optB88-vdW predicts that TaCo<sub>2</sub> in Fd-3m has a density of states within about 0.2 eV of the Fermi energy of 1.503 states/eV per atom, a spin polarization near E<sub>F</sub> of -5.67 % and a maximum local spin moment of 0.130 Bohr magnetons.
r²SCAN gives OsSn2 in I4/mcm (-1.5% uniaxial strain along [100]) a density of states within about 0.2 eV of the Fermi energy of 0.671 states/eV per atom, a strain energy E<sub>s</sub> of 2.736 meV atom⁻¹ and an axial stress under uniaxial loading (tensile positive) of -3.221 GPa.
LAK predicts that Nb4B2GeSe in P-6m2 has a density of states within about 0.2 eV of the Fermi energy of 0.357 states/eV per atom.
optB88-vdW gives In<sub>3</sub>Se<sub>2</sub>S in Immm a density of states within about 0.2 eV of the Fermi energy of 0.444 states/eV per atom.
PBEsol predicts that Pb<sub>2</sub>Te<sub>5</sub> in C2/m (at the lattice parameters of Sn<sub>2</sub>Te<sub>5</sub>) has a density of states within about 0.2 eV of the Fermi energy of 0.177 states/eV per atom.
PBEsol predicts that NbMo8 in I4/mmm (+0.5% biaxial strain in the (001) plane) has a density of states within about 0.2 eV of the Fermi energy of 0.567 states/eV per atom, a strain energy E<sub>s</sub> of 1.290 meV atom⁻¹ and an average in-plane stress (σ<sub>xx</sub> + σ<sub>yy</sub>)/2 (tensile > 0) of 2.594 GPa.
r²SCAN gives Ti<sub>2</sub>FeN in P6<sub>3</sub>/mmc (at the lattice parameters of Hf<sub>2</sub>FeN) a density of states within about 0.2 eV of the Fermi energy of 0.863 states/eV per atom, a spin polarization near E<sub>F</sub> of 2.13 %, a maximum local spin moment of 2.966 Bohr magnetons and an orbital moment m<sub>orb</sub> of the most strongly magnetic element of 0.045 Bohr magnetons.
N12 gives LaScSb in I4/mmm a density of states within about 0.2 eV of the Fermi energy of 1.563 states/eV per atom.
PBEsol predicts that Ca<sub>5</sub>Pb<sub>4</sub>Al in P4/mmm (under 0.5 GPa pressure) has a density of states within about 0.2 eV of the Fermi energy of 0.389 states/eV per atom.
r²SCAN+rVV10 predicts that As2Ga2S3Te3 in R3m (+1% biaxial strain in the (0001) plane) (remark: doubtful: the average over energy may be far from the value at the Fermi level itself, and can even change the other way) has a density of states within about 0.2 eV of the Fermi energy of 0.105 states/eV per atom.
PBEsol gives CoRuNi4Zn2C2 in I4/mmm a density of states within about 0.2 eV of the Fermi energy of 0.537 states/eV per atom, a VRH shear modulus G of 100.6 GPa, a Young's modulus (Voigt–Reuss–Hill average) of 264.0 GPa, a c<sub>11</sub> of 332.1 GPa, a c<sub>12</sub> of 216.4 GPa and a c<sub>13</sub> of 128.1 GPa.
HSE06 predicts that LaCuAuSn<sub>2</sub> in I-4m2 has a density of states within about 0.2 eV of the Fermi energy of 0.212 states/eV per atom.
HSE06 gives ordered Cs<sub>0.5</sub>K<sub>0.5</sub>TlPb in P4mm (remark: doubtful: the k-mesh, or the interpolation on it, may be too coarse) a density of states within about 0.2 eV of the Fermi energy of 0.191 states/eV per atom.
PBEsol+SOC gives NdPd2Sn2 in I4/mmm (on the lattice of NdPd2Ge2) a density of states within about 0.2 eV of the Fermi energy of 1.462 states/eV per atom, a maximum local spin moment of 3.004 Bohr magnetons and a maximum absolute m<sub>orb</sub> over all atomic sites of 2.288 Bohr magnetons.
WC predicts that TaRu<sub>2</sub>Ni<sub>3</sub>Al<sub>4</sub> in P4mm has a density of states within about 0.2 eV of the Fermi energy of 0.545 states/eV per atom.
As measured, unstrained MnCo2Ge (Fm-3m) has an ordered moment of 3.61 μB (for Mn, spin moment, neutron scattering). LDA gives MnCo<sub>2</sub>Ge in Fm-3m ((001) in-plane biaxial strain of +1.6%) a density of states within about 0.2 eV of the Fermi energy of 0.369 states/eV per atom, a Fermi-surface average of v<sub>F</sub> of 4.504 10⁵ m/s, a spin polarization near E<sub>F</sub> of 78.53 % and a maximum local spin moment of 2.914 Bohr magnetons.
PBEsol predicts that BaSrIrMg in R3m ((0001) in-plane biaxial strain of +2.4%) has a density of states within about 0.2 eV of the Fermi energy of 0.762 states/eV per atom, a Fermi-surface average of v<sub>F</sub> of 3.497 10⁵ m/s, a strain energy E<sub>s</sub> of 9.845 meV atom⁻¹ and an average in-plane stress (σ<sub>xx</sub> + σ<sub>yy</sub>)/2 (tensile > 0) of 1.800 GPa.
HSE06 predicts that ordered Sr<sub>0.5</sub>Ca<sub>0.5</sub>Co<sub>2</sub>C<sub>2</sub> in I422 (at the lattice parameters of SrCaCo<sub>4</sub>N<sub>4</sub>) has a density of states within about 0.2 eV of the Fermi energy of 0.292 states/eV per atom.
r²SCAN-L predicts that Ru<sub>6</sub>CoCu in Pm-3 has a density of states within about 0.2 eV of the Fermi energy of 1.300 states/eV per atom, a spin polarization near E<sub>F</sub> of 6.52 % and a maximum local spin moment of 1.481 Bohr magnetons.
optPBE-vdW gives Nb<sub>2</sub>Cr<sub>3</sub>Fe in R-3m a density of states within about 0.2 eV of the Fermi energy of 1.454 states/eV per atom, a spin polarization near E<sub>F</sub> of 10.95 % and a maximum local spin moment of 0.811 Bohr magnetons.
HISS gives Rh<sub>2</sub>Pt<sub>7</sub> in P-31m a density of states within about 0.2 eV of the Fermi energy of 1.203 states/eV per atom.
r²SCAN+rVV10 gives LuNi<sub>3</sub>Si<sub>2</sub> in P6/mmm ((0001) in-plane biaxial strain of +1.5%) a density of states within about 0.2 eV of the Fermi energy of 0.576 states/eV per atom.
r²SCAN gives PtCu5Al4 in P3m1 (-3.6% biaxial strain in the (0001) plane) (remark: doubtful) a density of states within about 0.2 eV of the Fermi energy of 0.293 states/eV per atom.
WC gives Co<sub>2</sub>CuAl<sub>4</sub> in R-3m a density of states within about 0.2 eV of the Fermi energy of 0.343 states/eV per atom.